DFT results

Formula; Case; Method; ⁶⁹Ga quadrupolar coupling constant CQ [MHz]; Site spin magnetisation (Voronoi-cell integration) [electrons]
gallium nitride (GaN); Ga on the N site (Ga_N), charge 0, spin 1, about C3v symmetry, nucleus: Ga with 4 N at 1.95 to 1.96 Å, 3.73 Å from the atom with the most spin, mean of 3 alike; DD-PBE0 on HSE06 geometries; 3.60; 0.000